With LDA, we obtain for Li₂MgGeS₂Se₂ [C2] a formation energy per atom of -1.01 eV atom⁻¹.
With PET-MAD-S 1.6 (machine-learned potential), we obtain for LiScRhP [F4̄3m] a formation energy per atom of -0.93 eV atom⁻¹.